DFT results

r2SCAN meta-GGA run on MgAlSi2Te6 (P312) finished: compression modulus = 17 GPa
r2SCAN meta-GGA run on TiNi14Si (C2/m) finished: compression modulus = 216 GPa
r2SCAN meta-GGA run on RbMnZnAs2 (Pnma) finished: compression modulus = 46 GPa
r2SCAN+rVV10 run on SrBiO2Cl (Cmcm) finished: compression modulus = 50 GPa
r2SCAN+rVV10 run on CsNiGe4As6Te18 (P-3m1) finished: compression modulus = 10 GPa
r2SCAN meta-GGA run on Y2AlSi (P21/m) finished: compression modulus = 78 GPa
r2SCAN+rVV10 run on Li5Ga11Sb6SiSe12 (P1) finished: compression modulus = 42 GPa
r2SCAN meta-GGA run on CeTaC2 (Pnma) finished: compression modulus = 193 GPa
r2SCAN+U run on lithium manganese phosphate (Cmcm) finished: compression modulus = 112 GPa
r2SCAN meta-GGA run on Mn3Fe (Pmmm) finished: compression modulus = 83 GPa
r2SCAN+rVV10 run on K2CuVSe4 (Fddd) finished: compression modulus = 24 GPa
r2SCAN meta-GGA run on Ba6Sc2Te3O18 (Immm) finished: compression modulus = 119 GPa
r2SCAN+U run on Ca3VO4 (Cmmm) finished: compression modulus = 130 GPa
r2SCAN meta-GGA run on CdAl3PbAs5 (P1) finished: compression modulus = 64 GPa
r2SCAN meta-GGA run on Ni5Fe4S4 (I4/m) finished: compression modulus = 91 GPa
r2SCAN meta-GGA run on Fe2PdAl2B2 (Cmmm) finished: compression modulus = 200 GPa
r2SCAN meta-GGA run on NaCoMnO4 (Pmmn) finished: compression modulus = 99 GPa
r2SCAN+rVV10 run on Ca2Sn5Te8 (P4/mmm) finished: compression modulus = 43 GPa
DFT (PBEsol) run on ThTaN3 (Pnma) finished: compression modulus = 166 GPa
r2SCAN+U+rVV10 run on Ca5Ni2O9 (P321) finished: compression modulus = 119 GPa
r2SCAN meta-GGA run on ScTi5N3 (Imma) finished: compression modulus = 178 GPa
r2SCAN meta-GGA run on LiY2AsO6 (P2_1/c) finished: compression modulus = 140 GPa
r2SCAN meta-GGA run on magnesium tin nitride (Pna2_1) finished: compression modulus = 133 GPa
DFT (PBEsol) run on TaNiP (Pnma) finished: compression modulus = 255 GPa
r2SCAN meta-GGA run on Ta2WC3 (R-3m) finished: compression modulus = 345 GPa
r2SCAN+rVV10 run on TlPa3O8 (P-3m1) finished: compression modulus = 90 GPa
r2SCAN+rVV10 run on CsSrRu4As4 (P4/mmm) finished: compression modulus = 65 GPa
r2SCAN meta-GGA run on Cu4NiAl3S8 (P-4) finished: compression modulus = 88 GPa
r2SCAN meta-GGA run on rocksalt cadmium sulphide finished: compression modulus = 82 GPa [expt.: CdS (P63mc): bulk modulus 61.5 GPa]
r2SCAN+rVV10 run on NaSc6RuI12 (R3) finished: compression modulus = 17 GPa
r2SCAN meta-GGA run on calcium tellurate (P2/c) finished: compression modulus = 109 GPa
r2SCAN meta-GGA run on MgBeSi2As4 (I-4) finished: compression modulus = 73 GPa